Simulation summary

Task: estimate the PET-OMat-S (machine-learned potential) result for CaScZnGa (F-43m, no. 216).
Answer: lowest optical phonon frequency at Γ (imaginary shown as negative) 100.1 cm⁻¹

Task: estimate the HSE06 hybrid DFT result for a (001)-oriented Cu4MnSe4 surface (I-42m, no. 121) (11.1 Å thin film).
Answer: net magnetic moment μ 0.33 Bohr magnetons per atom

Q: What does DFT-LDA give for ordered PbSbO2I0.5Cl0.5 (Amm2, no. 38)?
A: The orientationally averaged effective hole mass (harmonic average) is 1.010 mₑ and the mixing energy relative to PbSbO2I and PbSbO2Cl in the Cmcm structure is 18.29 meV atom⁻¹.

Q: What does PET-OMat-S (machine-learned potential) give for a neutral tungsten-site vacancy in WPd6Zn (P4/mmm, no. 123) (relative to the pure elements, supercell of 32 atoms)?
A: The formation energy E_f is 1.13 eV.

Q: What does HSE06 hybrid DFT give for a (11-20)-oriented IrCo3Ni2 surface (P3m1, no. 156) (7.7 Å thin film)?
A: The work function is 4.27 eV.

Task: estimate the r2SCAN meta-GGA result for a (100)-oriented CaZrIr2Al surface (I-4m2, no. 119) (8.4 Å thin film).
Answer: work function 3.58 eV

Q: What does GGA-PBEsol give for Se substituting for O (next to 2 Ta) in Ca2Ta2O7 (Fd-3m) (1 in 28)?
A: The calculated largest gap near E_F is 1.736 eV and the calculated energy of the lowest unoccupied state relative to the highest occupied state is 1.736 eV.

Task: estimate the evGW0@r2SCAN result for neutral antisite strontium on the lead sublattice in Sr3PbTe4 (P4/mmm, no. 123) (supercell size: 32 atoms).
Answer: calculated largest gap near E_F 2.039 eV and calculated energy of the lowest unoccupied state relative to the highest occupied state 2.039 eV